Simulation summary

According to HSEsol, a neutral vacant S site (site 8 of 10) in TiSn3NbS10 (space group P3m1) (supercell size: 45 atoms) has a density of states within about 0.4 eV of the Fermi energy of 0.246 states/eV per atom.
According to PBEsol, In incorporated on the Nb sublattice in NbCo2 (space group Fd-3m) (1/8 substitution) has a density of states within about 0.4 eV of the Fermi energy of 1.457 states/eV per atom, a spin polarisation near the Fermi level of -7.28 % and a largest local spin magnetic moment μ_spin of 0.240 Bohr magnetons.
At the PBEsol level, the (11-20) surface of Ti2WMoC4 (space group R3m) (4.6 Å film) shows a density of states within about 0.2 eV of the Fermi energy of 0.497 states/eV per atom.
According to r²SCAN+SOC, Al5Si (space group P31m) has a density of states within about 0.4 eV of the Fermi energy of 0.400 states/eV per atom.